DFT results

Within rVV10, Bi3SbS4Br4 (P1) is found to have an average electron effective mass of 0.27 m_0. Within MS-PBEl, MgBi$_{2}$O$_{6}$ (#162) is found to have an average electron effective mass of 0.18 m_0. Al2NP (R3m) was studied in HSE06+D3(BJ), where its average electron effective mass equals 0.23 m_0. La$_{2}$H$_{2}$ClI$_{3}$ (#156) was studied in r²SCAN+D3(BJ), where its average electron effective mass equals 1.29 m_0. La2O2Te (P-3m1) was studied in PBEsol+SOC, where its average electron effective mass equals 0.69 m_0. Within PBEsol, Sr2CdMoO6 (I4/m) is found to have an average electron effective mass of 2.63 m_0. Within HSE06, AgCuHgSiTe$_{4}$ (#82) is found to have an average electron effective mass of 0.08 m_0. Zr3Pt4P4 (I-42m) was studied in PBEsol, where its average electron effective mass equals 0.22 m_0. MgInAlO$_{4}$ (#160) was studied in LDA, where its average electron effective mass equals 0.31 m_0. Within r²SCAN, Cd$_{3}$HgSSe$_{3}$ (#38) is found to have an average electron effective mass of 0.06 m_0. Within LDA, rock-salt NaBr (Fm-3m) (+2% uniaxial strain along [110], other dimensions held) is found to have an average electron effective mass of 0.29 m_0. Within r²SCAN, LiHg2TlSe3S (Cm) is found to have an average electron effective mass of 0.08 m_0. Ba$_{2}$AlNbO$_{6}$ (#225) was studied in r²SCAN+D3(BJ)-ATM (remark: doubtful), where its average electron effective mass equals 1.07 m_0. CaAuH$_{3}$ (#160) was studied in r²SCAN, where its average electron effective mass equals 0.33 m_0. Within mTASK, Na$_{2}$TiSe$_{3}$ (#44) (remark: doubtful) is found to have an average electron effective mass of 2.17 m_0. Li4PbSb2 (R-3m) was studied in PBEsol (remark: doubtful), where its average electron effective mass equals 0.21 m_0. Within r²SCAN, Be3Hg2Se3Te2 (Cm) is found to have an average electron effective mass of 0.16 m_0. K$_{2}$VCl$_{3}$F (#71) was studied in MS1 (remark: not the ground state; doubtful), where its average electron effective mass equals 0.98 m_0. Within r²SCAN, SrSc$_{2}$ZrO$_{6}$ (#164) is found to have an average electron effective mass of 1.10 m_0. Within PBEsol, Rb2ZrClI4Br (I4mm) (remark: doubtful) is found to have an average electron effective mass of 0.99 m_0. Mg$_{2}$Pb$_{2}$SSe$_{3}$ (#156) was studied in PBEsol, where its average electron effective mass equals 0.65 m_0. MgCdZnTe2Se (C2) was studied in r²SCAN, where its average electron effective mass equals 0.14 m_0. Mg$_{3}$Hf$_{2}$TiIr$_{3}$Al$_{3}$ (#44) was studied in PBEsol (remark: doubtful), where its average electron effective mass equals 1.44 m_0. Within optB88-vdW, CsSrAs (#129) is found to have an average electron effective mass of 0.22 m_0.